First-principles data

compound	space group	system	theory	remark	result
FePt$_4$Zn	P4/mmm	-	HSE06	-	electronic DOS in a window of about ±0.2 eV centered on the Fermi energy 0.369 states/eV per atom; spin polarization P close to the Fermi level -25.63 %; max. atomic spin moment m$_s$ 3.550 μ_B
Ti$_2$AlC MAX phase	-	+3% biaxial strain in the (10-10) plane	r2SCAN+rVV10	-	electronic DOS in a window of about ±0.2 eV centered on the Fermi energy 0.334 states/eV per atom
Fe$_6$PtPd	Fm$\bar{3}$m	+1% uniaxial strain along [001]	PBEsol	-	calculated electronic band gap 0.00 eV
MgCrF$_5$	C2/c	spins up-down-up-down	HSE06	-	calculated electronic band gap 5.29 eV
BeFeSi	I4mm	-	PBEsol	without LO-TO splitting	top zone-centre optical mode 621 1/cm
ScPdSn	P$\bar{6}$2m	-1% uniaxial strain along [0001]	r²SCAN	-	volume 19.4 Å³/atom
Ag$_2$CuRu$_2$	I4/mmm	-	HISS	-	volume 14.7 Å³/atom
VSn$_2$S$_6$	R$\bar{3}$	-	r2SCAN+rVV10+SOC	-	electronic DOS in a window of about ±0.2 eV centered on the Fermi energy 0.361 states/eV per atom
Al$_2$Ru	P4/mmm	-	WC	doubtful: it includes the strain energy of another functional's geometry	E$_f$ -0.48 eV/atom
EuCuSF	P4/nmm	-	PBEsol	-	net magnetization 1.75 μB/atom
WGe	P4/nmm	-	MACE-MPA-0 (machine-learned potential)	-	volume 15.3 Å³/atom
Na$_2$AlNiO$_4$	P2/m	at 2 GPa	MGGAC	not the ground state	max. atomic spin moment m$_s$ 0.938 μ_B
Be$_2$SnPbAs$_4$	I$\bar{4}$	-	SCAN	-	calculated electronic band gap 0.22 eV
Sr12Ag2AlIn	Cmmm	-	r²SCAN	-	volume 43.2 Å³/atom
monoclinic BeZnHg3Te5	#6	(001) biaxial strain, ε = -2%	r²SCAN	-	calculated electronic band gap 0.29 eV
Pb5CdSeTe5	P3m1	-2.4% biaxial strain in the (0001) plane	HSE06	-	volume 31.7 Å³/atom
C4H10N2O4	Pccn	-1% biaxial strain in the (010) plane	HISS	doubtful	reciprocal of the direction-averaged inverse hole effective mass 2.879 m₀
Sr$_4$Zr$_3$TiO$_{12}$	P4/mmm	at 2 GPa	HSEsol	-	calculated electronic band gap 3.29 eV
LaAg3AuSi2	Amm2	-	SevenNet-l3i5 (machine-learned potential)	-	volume 19.6 Å³/atom
U3Os2NiAl3	P-62m	-	MACE-MPA-0 (machine-learned potential)	-	bulk modulus 133 GPa
LaZn$_3$O$_4$	Pm$\bar{3}$n	-	HSE06	without LO-TO splitting	top zone-centre optical mode 489 1/cm
CsCrTe$_2$	R3m	+0.5% biaxial strain in the (0001) plane	PBEsol	-	out-of-plane strain normal to (0001) -0.319 %
ZnH$_{12}$TeO$_9$	R3	at 3 GPa	PBEsol	-	calculated electronic band gap 4.09 eV
CrNi$_3$Al$_2$	Cmmm	spins parallel	LDA	-	max. atomic spin moment m$_s$ 2.235 μ_B
Sr$_2$LuFeO$_6$	Fm$\bar{3}$m	+2% biaxial strain in the (001) plane	WC	not the ground state	max. atomic spin moment m$_s$ 2.388 μ_B
NaInHfF$_6$	P312	+3% biaxial strain in the (10-10) plane, other dimensions held	BLYP	-	reciprocal of the direction-averaged inverse hole effective mass 1.637 m₀; total energy per atom referenced to zero strain 4.705 meV per atom; half-trace of the in-plane stress tensor (compression negative) 1.152 GPa
C$_2$H$_4$N$_4$	Cc	-	HSE06+D3(BJ)	doubtful	reciprocal of the direction-averaged inverse hole effective mass 5.899 m₀
Sc$_6$TeSe	Amm2	+1% biaxial strain in the (001) plane	r²SCAN	doubtful: the average over energy may be far from the value at the Fermi level itself, and can even change the other way	electronic DOS in a window of about ±0.2 eV centered on the Fermi energy 1.097 states/eV per atom
Sc$_2$Ti$_2$BiSb	I4mm	-	PBEsol	-	electronic DOS in a window of about ±0.2 eV centered on the Fermi energy 1.113 states/eV per atom; polycrystalline shear modulus in the Voigt-Reuss-Hill approximation 47.10 GPa; Young's modulus E in the Hill approximation 120.9 GPa; stiffness matrix element C11 130.0 GPa; stiffness matrix element C12 75.28 GPa; stiffness matrix element C13 64.24 GPa
Na2LiAu3C6	R32	-	r²SCAN	doubtful: two programs disagree under PBEsol	reflectance at 589 nm 18.71 %; optical constant k at λ = 589 nm 0.008
NbRu3	I4/mmm	-	LDA	-	electronic DOS in a window of about ±0.2 eV centered on the Fermi energy 1.077 states/eV per atom; Fermi-surface average of v$_F$ 4.353 10⁵ m/s
K$_2$CuC$_2$O$_6$	Fdd2	at 9 GPa	LDA+U	-	max. atomic spin moment m$_s$ 0.613 μ_B